{"formula": "CoFe(11-20) slab", "sg": "R-3m, #166", "case": "d_slab = 8.7 Å", "xc": "PBE", "D(E) averaged from about 0.2 eV below to about 0.2 eV above E_F [states/eV per atom]": 1.208, "DOS spin polarization near E_F [%]": -48.12, "maximum spin magnetic moment on a single atom [μ_B]": 2.824}
{"formula": "alpha-WSi2", "case": "point defect Ti_W, +2% biaxial strain in the (001) plane, 1/9 doping", "xc": "PBEsol", "energy of substitution [eV]": -0.43}
{"formula": "ZrSiSe", "sg": "P4/nmm, #129", "xc": "PBEsol", "a-axis length [Å]": 3.603, "unit cell dimension c [Å]": 8.285, "density ρ [g/cm3]": 6.122, "mean nearest-neighbour (NN) spacing [Å]": 2.674, "separation of the closest pair of atoms [Å]": 2.548, "experiment": "a = 3.623 Å (tetragonal), density 5.98 g/cm³ (tetragonal, X-ray density)"}
{"formula": "SiO2", "sg": "P6222", "xc": "r2SCAN", "remark": "doubtful: it includes the strain energy of another functional's geometry", "E_f [eV per atom]": -3.05, "experiment": "SiO2 (α-quartz, P3121): formation enthalpy -910.4 kJ/mol (single crystal, 298 K)"}